According to GGA-PBEsol, Ge substituting for Ga (site 5 of 6) in Ga3As2Bi (P1) (1 in 12) has a calculated E_LUMO − E_HOMO of 0.000 eV.

According to r²SCAN, defect chalcopyrite CdGa2Se4 has a static εr of 9.8. Experimentally, it has a static permittivity of 9.7 (in the basal plane).

At the PET-OMat-S (machine-learned potential) level, K2NiAs2 (Cmcm) shows a G_Hill of 12.09 GPa, a modulus of elasticity (Hill average) of 30.14 GPa, a ν (Hill average) of 0.246, an aggregate compressional wave velocity VP of 3.205 km s⁻¹, a transverse sound velocity vt of the polycrystalline aggregate of 1.860 km s⁻¹ and an elastic Debye temperature θD of 204.2 K.

According to MEAM (force field), CoCu2 (I4/mmm, No. 139) has a lowest optical-branch frequency at the BZ center (negative for an imaginary mode) of 146.8 cm⁻¹.

According to GGA-PBEsol, the (100) surface plane of CoNiCu2 (I-4m2, No. 119) (5.3 Å thin film) has a γ_surf of 2.25 J/m^2.

According to GGA-PBE, Mo3WO12 (Im-3m, No. 229) has a density of 4.946 g/cm³, a mean nearest-neighbor separation of 1.908 angstrom, an a of 7.638 angstrom, a W–neighbour distance averaged over the 6 closest atoms of 1.912 angstrom and a Mo–neighbour distance averaged over the 6 closest atoms of 1.909 angstrom.

According to GGA-PBEsol, ScIn2Al2N5 (R3m, No. 160) has an a of 3.329 angstrom and a unit cell dimension c of 41.20 angstrom.

According to GGA-PBE, a beryllium dopant on an aluminum site in InAlPSb (R3m, No. 160) (doped with 25% beryllium) has a calculated width of the largest electronic gap close to EF of 0.228 eV and a calculated E_LUMO − E_HOMO of 0.000 eV.